Calculated properties

When gaseous Ti(NMe2)3(O2CH)⁺ (doublet, cation of: tris(dimethylamido)(formato)titanium) is calculated with ωB97X-D3(BJ), the maximum N-Ti-O angle is 147 deg and the oxygen–titanium–oxygen angle is 63 deg.